Computed values

Formula & Symmetry & Case & Method & Result \\
\hline
La$_4$S$_2$TeSeH$_4$ & C2/m & +0.75% isotropic strain within the (010) plane & r²SCAN & lowest Γ-point phonon frequency excluding acoustic modes (imaginary reported as negative) 80.39 cm⁻¹; average high-frequency dielectric constant 7.279; long-wavelength index of refraction (isotropic average) 2.698 \\
SrCaCdAsSb & Cmc2$_1$ & uniaxial [100] strain of -1% & HSE06 & lowest Γ-point phonon frequency excluding acoustic modes (imaginary reported as negative) 51.96 cm⁻¹ \\
Cs$_2$MgH$_4$ & I4/mmm & - & PBEsol & lowest Γ-point phonon frequency excluding acoustic modes (imaginary reported as negative) 62.57 cm⁻¹ \\
InVO$_4$ & F$\bar{4}$3m & - & r²SCAN & lowest Γ-point phonon frequency excluding acoustic modes (imaginary reported as negative) -56.04 cm⁻¹ \\
InBN$_2$ & P$\bar{4}$m2 & - & LDA & lowest Γ-point phonon frequency excluding acoustic modes (imaginary reported as negative) 252.9 cm⁻¹ \\
K$_2$AuBr$_2$Cl$_2$ & Cmmm & (001)-plane biaxial strain: -1.5%, cell clamped out of plane & PBEsol & lowest Γ-point phonon frequency excluding acoustic modes (imaginary reported as negative) 50.84 cm⁻¹ \\
Pb$_3$SnO$_6$ & R$\bar{3}$ & under 6 GPa pressure & HSE06 & lowest Γ-point phonon frequency excluding acoustic modes (imaginary reported as negative) 46.94 cm⁻¹ \\
NiAu$_2$Zn & Fm$\bar{3}$m & - & PET-OMat-S (machine-learned potential) & lowest Γ-point phonon frequency excluding acoustic modes (imaginary reported as negative) 92.33 cm⁻¹ \\
NbPt$_2$ & I4/mmm & - & PBEsol & lowest Γ-point phonon frequency excluding acoustic modes (imaginary reported as negative) 111.5 cm⁻¹ \\
Ag$_6$Ga & C2/m & - & MACE-MPA-0 (machine-learned potential) & lowest Γ-point phonon frequency excluding acoustic modes (imaginary reported as negative) 55.93 cm⁻¹ \\
Sr$_4$GeS$_5$ & I4 & under 1 GPa pressure & PET-OMat-S (machine-learned potential) & lowest Γ-point phonon frequency excluding acoustic modes (imaginary reported as negative) 30.76 cm⁻¹ \\
In2Ga2PAs3 & R3m & - & r²SCAN & lowest Γ-point phonon frequency excluding acoustic modes (imaginary reported as negative) 39.98 cm⁻¹ \\